First-principles data

r²SCAN+U predicts that Ba2Mn(BO3)2 [C2/m] has a nearest neighbours (B–O) of 1.38 Å, a nearest neighbours (Mn–O) of 2.18 Å and a nearest neighbours (Ba–O) of 2.74 Å.

r²SCAN+rVV10 predicts that K3ScTe3 [C2/m] has a field gradient Vzz (Sc) of 2.74 ×10²¹ V/m², a field gradient's asymmetry (Sc) of 0.19, a quadrupole coupling size (Sc) of 14.6 MHz and a highest NQR line (Sc) of 3.11 MHz.

r²SCAN+rVV10 gives C13H12Br2N4OPb [P-1] an elastic constant (C24) of -10.9 GPa, an elastic constant (C25) of 2.6 GPa, an elastic constant (C26) of -4.6 GPa, an elastic constant (C34) of -12.5 GPa, an elastic constant (C35) of 1.4 GPa and an elastic constant (C36) of -0.5 GPa.

HSE06 gives SrNiF6 [R-3m] a theoretical band gap of 3.9 eV.

r2SCAN gives Rb2BeF4 [Pnma] a gap slope with pressure of 201 meV/GPa, a theoretical gap slope with log volume of -6.50 eV, a theoretical least direct gap slope with log volume of -6.50 eV and a hydrostatic bulk modulus of 32.4 GPa.

r2SCAN predicts that ScCm(BO3)2 [R-3] has an energy above hull of 11 meV/atom, a cohesive energy of 6.95 eV/atom, a density of 5.95 g/cm³, a net moment of 7 μB per formula unit and a formation energy with spin-orbit coupling of -3.213 eV/atom.

r2SCAN predicts that Y2Pd2Sn [C2/c] has an absorption of a small sphere in water (400 to 700 nm) of 22 μm²/μm³ and an absorption of a small sphere in water (700 to 1350 nm) of 5.0 μm²/μm³.

r2SCAN gives La2Pd5Zn3 [Ibam] a states at the Fermi level of 0.48 per eV per atom.

r²SCAN+rVV10 gives La6Pt2AsSe3 [C2/m] a reflectance (450 nm) of 26 %, a reflectance (550 nm) of 23 %, a reflectance (633 nm) of 19 % and a reflectance (650 nm) of 18 %.

r2SCAN predicts that SrPd2Zn5 [Immm] has a colour CIELAB (L*) of 92, a colour CIELAB (a*) of -2, a colour CIELAB (b*) of 8 and a colour CIELAB (C*) of 8.

r²SCAN+rVV10 predicts that La6Bi5Te [C2/m] has an elastic constant (C44) of 47.1 GPa, an elastic constant (C55) of 46.8 GPa, an elastic constant (C66) of 32.9 GPa, an elastic constant (C15) of -19.5 GPa, an elastic constant (C25) of 19.7 GPa and an elastic constant (C35) of 0.1 GPa.

r2SCAN gives Cu2Au2Bi [P4/mbm] a states at the Fermi level of 0.27 per eV per atom.

r2SCAN predicts that LaScAu4Zn2 [R-3m] has an energy of formation of -0.7 eV per atom.

r2SCAN gives Pd5Ag6 [C2/m] a resistivity times mean free path along worst axis of 19.3 ×10⁻¹⁶ Ω m².

r2SCAN predicts that TiMnIr2 [P4/mmm] has an interband ε2 (0.5 eV) of 36, an interband ε2 (0.75 eV) of 28, an interband ε2 (1 eV) of 29, an interband ε2 (1.25 eV) of 30, an interband ε2 (1.5 eV) of 30 and an interband ε2 (2 eV) of 34.

r²SCAN+rVV10 predicts that Tl5Rh2Cl12 [C2/m] has a sizes of spin moments (with spin-orbit coupling, Rh) of 0.18 μB.

r²SCAN + SOC predicts that ZnInAlO4 [Cmcm] has a valence spin splitting of 0.00 meV, a valence spin splitting coefficient α of 0.00 eV Å, a conduction spin splitting of 0.00 meV and a conduction spin splitting coefficient α of 0.00 eV Å.

r2SCAN predicts that Sr2RhAu3In4 [P-4m2] has an energy of formation of -0.6 eV per atom.

r²SCAN+rVV10 predicts that CsTlRuCl6 [P312] has a nearest neighbours (Ru–Cl) of 2.35 Å, a nearest neighbours (Tl–Cl) of 2.73 Å and a nearest neighbours (Cs–Cl) of 3.41 Å.

r2SCAN predicts that PrCoGe2 [Cmcm] (remark: 4f levels left out) has a theoretical band gap of 0.0 eV.

r²SCAN shifted to the HSE06 gap gives MnPaSeS2 [P21/m] a refractive index at long wavelengths of 3.43, an electronic permittivity of 11.7, a refractive index at 589 nm of 2.96, a birefringence at long wavelengths of 0.916, a birefringence at 589 nm of 1.054 and an onset of direct absorption at 1 per μm of 1.14 eV.

r²SCAN+U+rVV10 gives NiPt2F11 [Ibam] an electrons per atom (filled shells, Ni 3d) of 8.1, a band centre from the Fermi level (filled shells, Ni 3d) of -3.49 eV, an electrons per atom (filled shells, Pt 5d) of 7.2, a band centre from the Fermi level (filled shells, Pt 5d) of -3.85 eV, an electrons per atom (filled shells, F 2p) of 5.5 and a band centre from the Fermi level (filled shells, F 2p) of -3.51 eV.

HSE06 gives Ra2OsO4 [I4/mmm] a theoretical band gap of 0.0 eV.

r2SCAN predicts that Tl3Al7S12 [P2_1] has a gap slope with pressure of -160 meV/GPa, a theoretical gap slope with log volume of 3.99 eV, a theoretical least direct gap slope with log volume of 3.42 eV and a hydrostatic bulk modulus of 24.9 GPa.

r2SCAN gives Er2Zn17 [R-3m] a states at the Fermi level per eV per atom of its element (Er 5d) of 0.65 and a states at the Fermi level per eV per atom of its element (Zn 3d) of 0.006.

r2SCAN gives YPdSn [Pnma] a resistivity times mean free path along worst axis of 26.5 ×10⁻¹⁶ Ω m².

r2SCAN gives MgZrCdTl [Pmmm] a mean Bader basin volume (Mg) of 7.2 Å³, a mean Bader basin volume (Zr) of 19.4 Å³, a mean Bader basin volume (Cd) of 27.6 Å³ and a mean Bader basin volume (Tl) of 31.9 Å³.

r²SCAN+rVV10 predicts that Na2YSbSe4 [P2/m] has a mean Bader basin volume (Na) of 9.6 Å³, a mean Bader basin volume (Y) of 15.2 Å³, a mean Bader basin volume (Sb) of 21.7 Å³ and a mean Bader basin volume (Se) of 36.6 Å³.

r2SCAN gives YAc3P2N6 [P-3m1] a volume of 17 Å³ per atom.

HSE06 gives TlICl2 [P6_3/mmc] a theoretical least direct gap of 3.12 eV, a theoretical band gap with spin-orbit coupling of 2.88 eV and a theoretical least direct gap with spin-orbit coupling of 2.97 eV.

r2SCAN predicts that HfNbCN [R3m] has a reflectance (450 nm) of 28 %, a reflectance (550 nm) of 63 %, a reflectance (633 nm) of 71 % and a reflectance (650 nm) of 72 %.

r²SCAN + SOC gives Sb2Se3 [Fdd2] a valence spin splitting of 33 meV and a conduction spin splitting of 170 meV.